Computed values

| crystal | symmetry | case | theory | remark | principal ¹⁷O hyperfine value (smallest in size) [MHz] | principal ¹⁷O hyperfine value (middle in size) [MHz] | principal ¹⁷O hyperfine value (largest in size) [MHz] | core-polarization part of the isotropic ¹⁷O hyperfine coupling [MHz] |
|---|---|---|---|---|---|---|---|---|
| monoclinic O₂Zr | P2₁/c | complex of a Mg-on-Zr substitution and a Nb-on-Zr substitution, charge -2, spin 1/2, about C1 symmetry, nucleus: O with 1 Nb at 2.00 Å, 1 Zr at 2.00 Å and 1 Mg at 2.04 Å, 2.0 Å from the atom with the most spin | HSE06 hybrid DFT | - | -1.75 | 4.76 | 6.06 | -0.76 |
| monoclinic HfO₂ | - | complex of a Ba-on-Hf substitution and a Ta-on-Hf substitution, charge 0, spin 1/2, about C1 symmetry, nucleus: O with 3 Hf at 2.05 to 2.12 Å, 2.67 Å from the atom with the most spin | HSE06 hybrid DFT | this charge is never the stable one | -1.93 | -2.06 | -13.9 | 3.10 |
| hexagonal La2O3 | P-3m1 | Y on La's site next to interstitial H, charge 0, spin 1/2, about Cs symmetry, nucleus: O with 4 La at 2.36 to 2.44 Å and 1 H at 2.45 Å, 2.45 Å from the atom with the most spin, mean of 2 alike | HSE06 hybrid DFT | this charge is never the stable one | -1.84 | -1.92 | -32.7 | 8.78 |
| HfSiO4 | I41/amd | B on Si's site next to B on Si's site, charge -1, spin 1/2, about C1 symmetry, nucleus: O with 1 B at 1.45 Å and 2 Hf at 2.13 to 2.23 Å, 2.51 Å from the atom with the most spin | HSE06 hybrid DFT | this charge is never the stable one | 3.42 | 3.69 | -15.9 | 5.22 |
| tetragonal SrTiO3 | I4/mcm | Mg on Ti's site next to a vacancy of O, charge +1, spin 1/2, on the O site with 4 Sr and 2 Ti at a mean 2.49 Å, about C1 symmetry, nucleus: O with 2 Ti at 1.93 to 2.02 Å and 3 Sr at 2.65 to 2.85 Å, 2.85 Å from the atom with the most spin | HSE06 hybrid DFT | this charge is never the stable one; some of the distortion may be the host's own | 0.14 | 0.19 | -16.7 | 4.83 |
| tetragonal rutile O₂Sn | - | Ru-on-Sn substitution, charge 0, spin 1, about D2h symmetry, nucleus: O with 3 Sn at 2.05 to 2.06 Å, 3.81 Å from the atom with the most spin, mean of 4 alike | HSE06 hybrid DFT | - | -0.39 | -0.63 | -1.52 | 0.10 |
| zincite (OZn) | - | complex of an Ag-on-Zn substitution and a S-on-O substitution, charge 0, spin 1/2, about C3v symmetry, nucleus: O with 3 Zn at 1.93 to 1.95 Å and 1 Ag at 2.19 Å, 2.19 Å from the atom with the most spin, mean of 3 alike | HSE06 hybrid DFT | - | -4.45 | -4.59 | -41.9 | 10.5 |
| anatase (O₂Ti) | - | Cr-on-Ti substitution, charge +1, spin 1/2, about Cs symmetry, nucleus: O with 1 Cr at 1.63 Å and 2 Ti at 2.24 to 2.35 Å, 1.63 Å from the atom with the most spin | HSE06 hybrid DFT | - | -6.88 | 9.26 | 42.0 | -27.4 |
| alpha-Al2O3 | R-3c | Zn on Al's site next to Zr on Al's site, charge -1, spin 1/2, about C1 symmetry, nucleus: O with 3 Al at 1.82 to 1.94 Å and 1 Zr at 2.09 Å, 2.09 Å from the atom with the most spin | HSE06 hybrid DFT | - | 6.48 | 6.84 | -8.59 | 2.57 |
| MgO | Fm3̄m | complex of a F-on-O substitution and a Ti-on-Mg substitution, charge +1, spin 1, about C4v symmetry, nucleus: O with 6 Mg at 2.09 to 2.11 Å, 4.69 Å from the atom with the most spin, mean of 4 alike | HSE06 hybrid DFT | - | -0.13 | -0.15 | -0.51 | 0.02 |
| ZrSiO4 | I41/amd | P on Si's site next to a vacancy of Zr, charge 0, spin 1/2, about C1 symmetry, nucleus: O with 1 Si at 1.63 Å and 2 Zr at 2.13 to 2.33 Å, 2.76 Å from the atom with the most spin | HSE06 hybrid DFT | this charge is never the stable one | -0.60 | -0.74 | -17.4 | 4.36 |
| cubic Y2O3 | Ia-3 | Bi on Y's site, charge -1, spin 1/2, on the Y site with 6 O at a mean 2.28 Å, about C3 symmetry, nucleus: O with 3 Y at 2.19 to 2.28 Å, 2.61 Å from the atom with the most spin, mean of 3 alike | HSE06 hybrid DFT | this charge is never the stable one | -25.8 | -25.8 | -42.1 | 3.94 |